rhombohedral Zn$_{16}$PdZr$_{2}$ in R3m, no. 160 by DFT-r2SCAN -> nearest neighbours (Zn–Zn) 2.47 Å, nearest neighbours (Pd–Zn) 2.61 Å, nearest neighbours (Zr–Zn) 2.95 Å, nearest neighbours (Zr–Pd) 3.03 Å